Simulation summary

Calculations on γ-TeO2 [P2_12_12_1, orthorhombic] with LDA yield a conduction-band effective mass of 0.73 m0.
With optB88-vdW, we obtain for chalcopyrite CuGaTe2 [I-42d] (+3% uniaxial strain along [100]) (remark: doubtful: the gap is so narrow that the bands may be inverted) a conduction-band effective mass of 0.04 m0.
With EV93, we obtain for C6H6S4 [P21] a conduction-band effective mass of 2.14 m0.
Calculations on SnH4 [I-43m] with SCAN+rVV10 yield a conduction-band effective mass of 0.88 m0.
Calculations on C16H6Cl2N4 [P2_1/c, monoclinic] (at 1 GPa) with r2SCAN (remark: doubtful: the cell may not be fully relaxed) yield a conduction-band effective mass of 2.05 m0.
With HSE06, we obtain for Mg3ZnHg2S4Se2 [P1, triclinic] a conduction-band effective mass of 0.21 m0.
With r2SCAN, we obtain for Ga2AlB2P5 [R3m] (-2% uniaxial strain along [0001]) (remark: doubtful) a conduction-band effective mass of 0.43 m0.
Calculations on Na2CO3 [P2_1/m, monoclinic] with TASK yield a conduction-band effective mass of 2.41 m0.
With LDA, we obtain for RbScS2 [P6_3/mmc, hexagonal] a conduction-band effective mass of 0.59 m0.
Calculations on Li2TiCl6 [P-31m, trigonal] with r2SCAN+D3(BJ) (remark: doubtful) yield a conduction-band effective mass of 4.36 m0.
With LDA, we obtain for InAl5P2As4 [P3m1, trigonal] (at 1.5 GPa) a conduction-band effective mass of 0.33 m0.
With r2SCAN, we obtain for CdTiN2 [Pna2_1, orthorhombic] (on the lattice of ZnTiN2) (remark: doubtful: two programs disagree under PBEsol) a conduction-band effective mass of 1.12 m0.
Calculations on Tl4MnHfF12 [R-3m] (at 6 GPa) with LAK yield a conduction-band effective mass of 3.57 m0.
Calculations on In2Tl2Al3P7 [R3m] with PBEsol (remark: doubtful: the gap is so narrow that the bands may be inverted) yield a conduction-band effective mass of 0.04 m0.
With r2SCAN+D3(BJ), we obtain for C2I4O2Pt2 [C2/c, monoclinic] (remark: doubtful: the result may have an error that comes from the set-up or the analysis) a conduction-band effective mass of 2.32 m0.
With rVV10, we obtain for C3H9ClSi [P2_1/m, monoclinic] (+5.4% shear strain between [001] and [010]) a conduction-band effective mass of 0.53 m0.
Calculations on In3GaSe3S [Cm, monoclinic] with v2-sregTM yield a conduction-band effective mass of 0.15 m0.
With rev-vdW-DF2, we obtain for Mo4SSe3Te4 [Cm, monoclinic] (+1.2% shear strain between [010] and [100]) a conduction-band effective mass of 0.59 m0.
With MS0, we obtain for Sr3Al2O6 [I4/mmm, tetragonal] a conduction-band effective mass of 0.60 m0.
Calculations on B-type Y2O3 (+4.5% biaxial strain in the (010) plane) with r2SCAN yield a conduction-band effective mass of 1.15 m0.
Calculations on tetragonal CHN [I4mm] (at 3 GPa) with PBEsol+D3 yield a conduction-band effective mass of 1.50 m0.
With MS2, we obtain for YRhH6 [R-3m, rhombohedral] a conduction-band effective mass of 0.60 m0.
Calculations on C3H5N3O8 [Cmc21] (at 8 GPa) with r2SCAN+D3(BJ) (remark: doubtful) yield a conduction-band effective mass of 6.52 m0.
Calculations on Ca5Se4Te [I4/m, tetragonal] with PBEsol (remark: doubtful) yield a conduction-band effective mass of 0.37 m0.